| Formula | Space group | Case | Method | Lattice constant a [Å] | Lattice constant c [Å] |
|---|---|---|---|---|---|
| boron nitride | I-4m2 | biaxially strained by -2% in the (001) plane | DFT (PBE) | 2.511 | 3.655 |